DFT results

## TaV2Si6 (C222)
DFT (PBEsol) results
Debye temperature from elastic constants: 680.4 K

## orthorhombic ordered AlP0.5Sb0.5 (Pmc21, orthorhombic), +1.2% strain applied along the [001] axis
r2SCAN+D3(BJ)-ATM results
strain energy per atom: 1.512 meV atom⁻¹
uniaxial normal stress (compression negative): 1.654 GPa

## orthorhombic Zr2AuP (Amm2, orthorhombic)
PET-OMat-S (machine-learned potential) results
formation energy from the elements: -0.87 eV/atom

## trigonal LuMn2Sb2 (P-3m1, trigonal)
r2SCAN+SOC results
DOS near E_F (about ±0.2 eV): 0.503 states/eV per atom
highest spin magnetic moment among all atomic sites: 3.861 μB
largest absolute orbital contribution to an atom's magnetic moment: 0.023 μB